Computed values

rhombohedral germanium telluride by Boltzmann transport at a constant relaxation time (r2SCAN's bands fitted to HSE06's, with spin-orbit coupling) => maximum n-type power factor at 600 K (τ = 10 fs) 176.3 μW/(cm K²), doping-optimised n-type power factor along the most favourable axis at 600 K for a 10 fs scattering time 186.0 μW/(cm K²), maximum p-type power factor at 600 K (τ = 10 fs) 57.1 μW/(cm K²), peak thermoelectric power factor (PF) for holes along the most favourable axis at 600 K with a constant relaxation time of 10 fs 69.9 μW/(cm K²), thermopower of the undoped material at 600 K 2 μV K⁻¹, conductivity mass for n-type doping of 10²¹ cm⁻³ at 600 K 0.25 m_0
pyrite-type osmium ditelluride, temperature: 600, bands: hse06, doping: 21 by Boltzmann transport at a constant relaxation time (r2SCAN's bands fitted to HSE06's, without spin-orbit coupling) => maximum n-type power factor at 600 K (τ = 10 fs) 5.1 μW/(cm K²), doping-optimised n-type power factor along the most favourable axis at 600 K for a 10 fs scattering time 5.1 μW/(cm K²), best-to-worst-axis S²σ ratio at 600 K, at the electron concentration that maximises the best-axis S²σ 1.0, thermopower at 600 K for hole doping of 10²¹ cm⁻³ within the constant scattering time approximation 208 μV K⁻¹, hole transport effective mass at 600 K and a carrier density of 10²¹ cm⁻³ 2.19 m_0, N$_{v}$*K* at 600 K for a hole density of 10²¹ cm⁻³ 3.6